Simulation summary

formula  space group  system  functional  remark  result
BaPtIrGe<sub>2</sub>  I-4m2  neutral germanium monovacancy, 25-atom cell  DFT-r2SCAN  -  N(E) within ~0.4 eV of E<sub>F</sub> 0.325 states/eV per atom
AlSiCN  P3m1  (11-20) facet, 10.8 Å film  DFT-r2SCAN  -  calculated minimum direct energy gap 2.493 eV
Hf<sub>2</sub>PtSe<sub>4</sub>Te<sub>2</sub>  Cm  free-standing 2D crystal, 1 layer  SCAN  doubtful: it includes the strain energy of another functional's geometry  formation energy from the elements -0.92 eV atom⁻¹
MgRh<sub>2</sub>Bi<sub>4</sub>  R-3m  lead replacing magnesium, 1 in 4  MS-B86bl  doubtful: it includes the strain energy of another functional's geometry  ΔE<sub>sub</sub> 0.86 eV
B<sub>5</sub>P<sub>2</sub>As<sub>2</sub>Sb  R3m  neutral interstitial hydrogen atom, 30-atom cell  mBJ  -  calculated widest gap in the density of states around E<sub>F</sub> 0.261 eV; calculated gap between the highest occupied and lowest unoccupied levels 0.000 eV
LiCaSb  Pnma  neutral Li vacancy, 24-atom cell  DFT-PBEsol  -  calculated widest gap in the density of states around E<sub>F</sub> 0.486 eV; calculated gap between the highest occupied and lowest unoccupied levels 0.000 eV
Y2RhSi2  C2/m  -  DFT-HSE06  -  N(E) within ~0.2 eV of E<sub>F</sub> 0.478 states/eV per atom
Na<sub>4</sub>NpO<sub>5</sub>  I4/m  neutral neptunium on the sodium site, 30-atom cell  DFT-HSE06  doubtful: the run may have ended in a false, metastable or unconverged electronic or spin state  calculated widest gap in the density of states around E<sub>F</sub> 2.063 eV; calculated gap between the highest occupied and lowest unoccupied levels 2.063 eV; largest local spin magnetic moment μ<sub>spin</sub> 3.002 μ_B
lanthanum fluorosulfide  P6<sub>3</sub>/mmc  neutral fluorine monovacancy, 24-atom cell  DFT-PBEsol  -  average outward relaxation of the first-neighbor shell around the defect 0.043 Å; greatest distance moved by any host atom 0.086 Å
FrZnI<sub>3</sub>  Cmc2<sub>1</sub>  (010) facet, 14.7 Å film  DFT-HSE06  -  EA 2.41 eV
gallium antimonide  I-4m2  (100) facet, 5.5 Å film  DFT-r2SCAN  -  γ<sub>surf</sub> 0.21 J m-2
cerium disilicide  I4<sub>1</sub>/amd  (110) facet, 7.1 Å film  DFT-r2SCAN  -  mean nearest-neighbour (NN) spacing 2.588 Å; geometric slab thickness excluding atomic radii 5.815 Å; shortest nearest-neighbor distance 2.321 Å